Calculated properties

When LaH (space group P63/mmc) is calculated with DFT-PBEsol, the bulk resistivity × MFP, basal plane is 13.51 10⁻¹⁶ Ω m² and the ρ × λ parallel to the c axis is 14.26 10⁻¹⁶ Ω m².
We ran DFT-r2SCAN on CuAl$_2$ (space group P4/mmm) (at the lattice parameters of IrAl$_2$) and found that its bulk resistivity × MFP, basal plane is 9.852 10⁻¹⁶ Ω m² and its ρ × λ parallel to the c axis is 8.902 10⁻¹⁶ Ω m².
When trigonal BaSi$_2$ (space group P-3m1) is calculated with DFT-PBEsol, the bulk resistivity × MFP, basal plane is 18.76 10⁻¹⁶ Ω m² and the ρ × λ parallel to the c axis is 25.64 10⁻¹⁶ Ω m².
We ran DFT-r2SCAN on VWCN (space group P3m1) and found that its bulk resistivity × MFP, basal plane is 38.99 10⁻¹⁶ Ω m² and its ρ × λ parallel to the c axis is 44.23 10⁻¹⁶ Ω m².